Calculated properties

Compound  Space group  System  Theory  Remark  Result
monoclinic Sn3SeTe2(0 1 0) slab  C2/m, No. 12  slab thickness = 6.6 Å  LDA  -  surface energy 0.58 J m⁻²
trigonal Sn2SSe3  P-3m1, No. 164  nanosheet, layer number N = 1  PBE+D3(BJ)  -  cleaving energy 0.36 J m⁻²
tetragonal Pt2GeSi(1 1 0) slab  P4mm, No. 99  slab thickness = 9.8 Å  PBE  doubtful  electronic DOS in a window of about ±0.2 eV centered on the Fermi energy 0.165 states/eV per atom
SrHfSe6  -  nanosheet  PBE  -  a-axis length 3.918 Å; thickness between the outermost atoms 8.803 Å
m-hafnia  -  nitrogen replacing oxygen (4-fold site), 6.25% N doping  PBE  -  total magnetization of the cell 1 μB; largest local spin magnetic moment μ_spin 0.534 μB
Cs2ZrBr3I3  R3m  neutral Zr vacancy, 36-atom cell  r²SCAN  -  total magnetization of the cell 2 μB; largest local spin magnetic moment μ_spin 0.645 μB
rhombohedral HfZrC2  R-3m, No. 166  neutral missing hafnium atom, 28 atoms per supercell  r²SCAN  -  average outward movement of the atoms coordinating the defect site 0.133 Å; greatest distance moved by any host atom 0.134 Å
Al5P4As  R3m  -  PBE  -  a-axis length 3.925 Å; lattice constant c 48.07 Å